When the reaction N-SiH(NMe2)2* + N → N-Si(NMe2)2* + NH (hydrogen abstraction by a radical; following N-H* + SiH(NMe2)3 → N-SiH(NMe2)2* + HNMe2; the grafted Si is bonded to one NH of the surface) on β-Si3N4(0001) with 6.0 NH2 and 6.0 NH per nm² (1.50 nm² cell) is calculated with transition-state theory on HSE06-D3(BJ)//r2SCAN+rVV10 (remark: not checked against measurements; the products lie above the transition state), the log_10 r for barrier crossing from the gas phase (r in s⁻¹ per unoccupied site, p = 1 Torr, T = 100 °C) is 0.8, the log_10 r for barrier crossing from the gas phase (r in s⁻¹ per unoccupied site, p = 1 Torr, T = 200 °C) is 1.7, the log_10 r for barrier crossing from the gas phase (r in s⁻¹ per unoccupied site, p = 1 Torr, T = 300 °C) is 2.3 and the log_10 r for barrier crossing from the gas phase (r in s⁻¹ per unoccupied site, p = 1 Torr, T = 400 °C) is 2.7.

We ran transition-state theory on RPBE//r2SCAN+rVV10 on the reaction GeH4(g) + NH2* → NH(GeH3)* + H2(g) (exchange with a surface group; the two bonds swap partners) at a surface In atom on InN(0001) with co-adsorbed H on surrounding sites (θ_H = 0.75 ML, neighbouring In site occupied by H, cell area 1.30 nm²) (remark: not checked against measurements; a lower path may exist; the saddle may be that of another motion; the surface rearranged as it relaxed) and found that its lg(r/s⁻¹) per free surface site, gas → TS, 1 Torr, 400 °C is -3.5, its lg(r/s⁻¹) per free surface site, gas → TS, 1 Torr, 550 °C is -2.1, its lg(r/s⁻¹) per free surface site, gas → TS, 1 Torr, 700 °C is -1.0, its log10(k/s⁻¹) from an intermediate at 400 °C is 4.5 and its log10(k/s⁻¹) from an intermediate at 550 °C is 6.1.

We ran transition-state theory on rev-vdW-DF2//r2SCAN+rVV10 on the etch step (*Ge)Si(OH)3 + HCl(g) → *GeH + SiCl(OH)3(g) (HCl breaking the last Si-Ge back bond) on H/Ge(111) at a coverage of one H on every top-layer Ge atom (1.25 nm² slab model) (remark: r2SCAN+rVV10 missed its lab check on barriers) and found that its common logarithm of the rate in s⁻¹ per empty site for crossing the barrier from the gas at 1 Torr and 25 °C is -10.8, its common logarithm of the rate in s⁻¹ per empty site for crossing the barrier from the gas at 1 Torr and 250 °C is -5.6, its common logarithm of the rate in s⁻¹ per empty site for crossing the barrier from the gas at 1 Torr and 600 °C is -2.7, its decadic logarithm of the barrier-crossing rate constant in s⁻¹ from the adsorbed state at 25 °C is -6.0, its decadic logarithm of the barrier-crossing rate constant in s⁻¹ from the adsorbed state at 250 °C is 1.6 and its decadic logarithm of the barrier-crossing rate constant in s⁻¹ from the adsorbed state at 600 °C is 5.6.

We ran transition-state theory on RPBE//r2SCAN+rVV10 on the reaction O-BH2* + H2O → O-BH(OH)* + H2 (co-reactant's ligand exchange; following O-H* + BH3 → O-BH2* + H2; the grafted B is bonded to one O of the surface) on α-cristobalite SiO2(101) with 4.9 single silanols per nm² (1.63 nm² cell) (remark: r2SCAN+rVV10 missed its lab check on barriers) and found that its log_10 r for barrier crossing from the gas phase (r in s⁻¹ per unoccupied site, p = 1 Torr, T = 100 °C) is -3.8, its log_10 r for barrier crossing from the gas phase (r in s⁻¹ per unoccupied site, p = 1 Torr, T = 200 °C) is -3.0, its log_10 r for barrier crossing from the gas phase (r in s⁻¹ per unoccupied site, p = 1 Torr, T = 300 °C) is -2.5, its log_10 r for barrier crossing from the gas phase (r in s⁻¹ per unoccupied site, p = 1 Torr, T = 400 °C) is -2.1, its decadic logarithm of the unimolecular rate constant (s⁻¹) for reaction of the adsorbed complex at 100 °C is 3.4 and its decadic logarithm of the unimolecular rate constant (s⁻¹) for reaction of the adsorbed complex at 200 °C is 5.2.

When the reaction Si-H* + PCl3 → Si-PCl2* + HCl (ligand exchange on a hydrogen-ended surface) on H-terminated Si(100)-(2×1) with one H per dimer atom (lateral cell size 1.18 nm²) is calculated with transition-state theory on rev-vdW-DF2//r2SCAN+rVV10 (remark: not checked against measurements; a lower path may exist), the log_10 r for barrier crossing from the gas phase (r in s⁻¹ per unoccupied site, p = 1 Torr, T = 100 °C) is -15.9, the log_10 r for barrier crossing from the gas phase (r in s⁻¹ per unoccupied site, p = 1 Torr, T = 200 °C) is -12.1, the log_10 r for barrier crossing from the gas phase (r in s⁻¹ per unoccupied site, p = 1 Torr, T = 300 °C) is -9.6, the log_10 r for barrier crossing from the gas phase (r in s⁻¹ per unoccupied site, p = 1 Torr, T = 400 °C) is -7.9, the decadic logarithm of the unimolecular rate constant (s⁻¹) for reaction of the adsorbed complex at 100 °C is -8.4 and the decadic logarithm of the unimolecular rate constant (s⁻¹) for reaction of the adsorbed complex at 200 °C is -3.9.

We ran transition-state theory on rev-vdW-DF2//r2SCAN+rVV10 on the etch step *AsH + HF(g) → F (on 1 Ga) + *AsH-H (HF splitting its H-F bond; once the site has reacted with 1 HF) on clean GaAs(110) surface (1.35 nm² slab model) (remark: not checked against measurements) and found that its common logarithm of the rate in s⁻¹ per empty site for crossing the barrier from the gas at 1 Torr and 250 °C is 0.0, its common logarithm of the rate in s⁻¹ per empty site for crossing the barrier from the gas at 1 Torr and 600 °C is 1.3, its decadic logarithm of the barrier-crossing rate constant in s⁻¹ from the adsorbed state at 25 °C is -6.2, its decadic logarithm of the barrier-crossing rate constant in s⁻¹ from the adsorbed state at 250 °C is 2.2 and its decadic logarithm of the barrier-crossing rate constant in s⁻¹ from the adsorbed state at 600 °C is 6.8.

When the reaction NH3(g) + Cl* → NH2* + HCl(g) (exchange with a surface group; the molecule's H atom bonds to the surface group's Cl atom, and the rest of the molecule stays on the surface) at a surface Al atom on otherwise clean AlN(10-10) (a neighbouring N bears H, 1.23 nm² cell) is calculated with transition-state theory on HSE06-D3(BJ)//r2SCAN+rVV10 (remark: not checked against measurements; a higher saddle may lie on the way; the barrier may be largely the molecule's release from another site; the products lie above the transition state), the log_10 r for barrier crossing from the gas phase (r in s⁻¹ per unoccupied site, p = 1 Torr, T = 1100 °C) is -0.7, the log_10 r for barrier crossing from the gas phase (r in s⁻¹ per unoccupied site, p = 1 Torr, T = 1350 °C) is -0.1, the log_10 r for barrier crossing from the gas phase (r in s⁻¹ per unoccupied site, p = 1 Torr, T = 1600 °C) is 0.3, the decadic logarithm of the unimolecular rate constant (s⁻¹) for reaction of the adsorbed complex at 1100 °C is 2.6, the decadic logarithm of the unimolecular rate constant (s⁻¹) for reaction of the adsorbed complex at 1350 °C is 4.3 and the decadic logarithm of the unimolecular rate constant (s⁻¹) for reaction of the adsorbed complex at 1600 °C is 5.5.